Simulation summary

When Ga2BiSb in I-42d is calculated with r2SCAN+rVV10, the net magnetic moment μ is 0.0 μ_B/atom.
When Al2 C2 V3 W1 in P3m1, No. 156 is calculated with linear response in r2SCAN, the λ is 0.31.
When O3 Sn2 Sr1 in P21/c, No. 14 (temperature: 600, bands: hse06, carriers: holes, doping: 19) is calculated with perturbation theory (r2SCAN), the high-frequency dielectric constant used as input to AMSET is 5.1.
We ran r2SCAN+rVV10 on the (11-23) surface of Ba2Zr7O16 in R-3 and found that its surface energy γ is 1.0 J m-2.
When Ag2 Hg1 Se4 Si1 in I-42m, No. 121 is calculated with an optimally tuned hybrid with spin-orbit coupling, the calculated band-gap energy is 1.1 eV.
When α-Al2O3 in R-3c is calculated with r2SCAN with the gap of HSE06, with independent particles, the largest principal refractive index in the long-wavelength limit is 1.71 and the Wemple–DiDomenico oscillator energy is 15.1 eV.
We ran PBEsol on ZnTi5N6 in C2/m and found that its density is 5.74 g/cc, its energy relative to the most stable decomposition products is 47 meV atom⁻¹ and its total density of states (TDOS) at E_F is 0.36 per eV per atom.
When the (10-10) Cd1 Cl1 H1 O1 surface in P63mc, No. 186 is calculated with r2SCAN+rVV10 (remark: may be polar), the surface energy γ is 1.3 J m-2.
When As2 Mg2 Zn1 in P3m1, No. 156 (gap: G0W0) is calculated with MPB, on r2SCAN with the gap of G₀W₀@r2SCAN (remark: the shortest wavelength that was tried), the short-wavelength limit of anomalous group-velocity dispersion in a waveguide is 983 nm.
When SbTe2Se6 in P-31m is calculated with r2SCAN+rVV10, the cell volume per atom is 27 A^3/atom.
We ran r2SCAN, harmonic on Ag6 Fe2 Pb3 S12 Zn1 in I-4, No. 82 and found that its lowest optical phonon frequency ω_opt(Γ) in r2SCAN (< 0 if imaginary) is 24 cm-1, its ω_max(Γ) (r2SCAN, no LO-TO splitting) is 321 cm-1, its r2SCAN minimum phonon frequency ω_min over cell-doubling modes (< 0 if imaginary) is 14 cm-1, its frequency of the most unstable phonon mode from r2SCAN (negative, or 0 if all modes are stable) is 0 cm-1, its phonon cutoff frequency from r2SCAN is 329 cm-1 and its average phonon frequency (r2SCAN) is 158 cm-1.
When Ge1 In2 Se1 in I-42d, No. 122 (temperature: 300) is calculated with HSE06, the highest principal lattice thermal conductivity at room temperature from the Peierls–Boltzmann equation with the HSE06 hybrid functional is 5.87 W m⁻¹ K⁻¹, the average isotopically pure lattice thermal conductivity at room temperature (BTE, HSE06) is 5.81 W m⁻¹ K⁻¹, the 4ph share of the total scattering rate of heat-carrying phonons at room temperature (HSE06 phonon BTE) is 16.0 %, the κ-weighted median phonon MFP (HSE06, BTE, 300 K) is 109.7 nm, the a-axis lattice thermal conductivity at room temperature (BTE, HSE06) is 5.87 W m⁻¹ K⁻¹ and the lattice thermal conductivity along the b axis at room temperature from the Boltzmann transport equation with HSE06 is 5.87 W m⁻¹ K⁻¹.
We ran PBEsol on the (310) A15 Mo3Ir surface and found that its E_vac − E_F is 4.5 eV.
We ran r2SCAN on Ca4 O9 V2 in P-3c1, No. 165 and found that its net magnetic moment μ is 0.0 μ_B/atom.
We ran BSE on r2SCAN on orthorhombic ZnSiN2 in Pna21 and found that its nitrogen K-edge XANES linear dichroic signal is 1.32 Mb and its BSE core-exciton binding energy of the first N K-edge peak is -1.0 eV.
We ran r2SCAN+rVV10 on Ba3 Sn2 in I4/mmm, No. 139 and found that its density is 5.11 g/cc, its energy relative to the most stable decomposition products is 227 meV atom⁻¹, its cohesive energy (E_coh) is 3.33 eV per atom and its total density of states (TDOS) at E_F is 0.51 per eV per atom.
When the (001) Hf3 O1 Rh1 surface in Cmcm, No. 63 is calculated with r2SCAN, the surface energy γ is 1.8 J m-2.
In the lab, CaO (Fm-3m) shows a refractive index of 1.83 (at 589.3 nm, 293 K). When rock-salt CaO in Fm-3m, No. 225 is calculated with r2SCANh, of the electrons alone, at long wavelengths, the birefringence Δn is 0.000 and the optical refractive index is 1.837.
When WC-type HfS in P-6m2, No. 187 (gap: HSE06, wavelength: 365, period: 100, width: 30, height: 150) is calculated with PBEsol, with independent particles, the index of refraction of the film at 365 nm is 2.75 and the extinction coefficient κ of the film at a wavelength of 365 nm is 2.34.
When Al1 Cl3 in C2/m, No. 12 is calculated with HISS, the calculated bandgap energy E_g from HISS is 7.36 eV and the calculated difference between the lowest direct and fundamental band gaps (E_dir − E_g) in HISS is 0.09 eV.
We ran r2SCAN+U on the (11-20) surface of Mg2Mo3O8 in P63mc and found that its surface energy γ is 1.5 J m-2.
We ran Meep, on r2SCAN on Ga16 Ir7 Sc6 in Fm-3m, No. 225 and found that its extinction ratio of the wire-grid polariser at a wavelength of 365 nm is 21.4 dB and its wire grid polarizer transmission (365 nm) is 66 %.
When rock-salt AlN is calculated with r2SCAN, the largest principal value of the r2SCAN BTE lattice thermal conductivity tensor at room temperature is 75.33 W m⁻¹ K⁻¹.
When Be1 Fe3 Ta2 in R-3m, No. 166 is calculated with r2SCAN, the density is 11.77 g/cc, the energy relative to the most stable decomposition products is -29 meV atom⁻¹, the cohesive energy (E_coh) is 5.78 eV per atom and the total density of states (TDOS) at E_F is 0.59 per eV per atom.
When double perovskite Sr2NiWO6 in I4/m, No. 87 is calculated with r2SCAN+U, the lowest optical phonon frequency at Γ is 26 cm-1.
We ran DD-RSH-CAM with spin-orbit coupling on Ag3 As1 S4 in Pmn21, No. 31 and found that its calculated band-gap energy is 2.0 eV.
We ran linear response in r2SCAN on Mg2 Ru1 Si2 in C2/m, No. 12 and found that its λ is 0.37.
When In4 Pt1 Y1 in Cmcm, No. 63 is calculated with r2SCAN, the ΔH_f is -0.6 eV per atom.
When the (11-22) surface of TaZn2 in P63/mmc is calculated with r2SCAN, the E_vac − E_F is 4.3 eV.
When Ag1 F6 Lu1 Rb2 in I4/m, No. 87 is calculated with DD-RSH-CAM with spin-orbit coupling, the calculated DD-RSH-CAM direct–fundamental gap difference E_g,dir − E_g is 0.22 eV.
When MgSc2Te4 in Fd-3m is calculated with r2SCAN+rVV10, the net magnetic moment μ is 0.0 μ_B/atom.
When the (001) surface of α-GeSe in Pnma is calculated with r2SCAN+D4, the surface energy γ is 0.3 J m-2.